Simulation summary

compound  symmetry  method  remark  energy of formation [eV/atom]
BaSrZr2O6  P4/mmm  SevenNet-0+D3(BJ) (machine-learned potential)  -  -3.3
monoclinic SnWO5  Pm  r²SCAN  doubtful: it includes the strain energy of another functional's geometry  -1.9
monoclinic NiAg3Al3  Cm  GGA-PBE  -  -0.2
Cs2RbCrF7  Cmmm  PBE+U  -  -3.0
InGaSe2  P-6m2  LDA  -  -0.5
cubic potassium thioantimonate (K3SbS4)  I-43m  SCAN  -  -1.1
tetragonal MoAl3  I4/mmm  MACE-MPA-0 (machine-learned potential)  -  -0.3
trigonal PbGeCO  P3m1  r2SCAN+rVV10  -  0.4
monoclinic Ti7NbN8  C2/m  GGA-PBE  doubtful: it includes the strain energy of another functional's geometry  -1.6
cubic BaSrHfZrO6  F-43m  GGA-PBEsol  doubtful: it includes the strain energy of another functional's geometry  -3.4
trigonal Au4Ag5Sn3  P3m1  GGA-PBEsol  -  -0.1
FePtGe2  P21  PET-OMat-S (machine-learned potential)  -  -0.1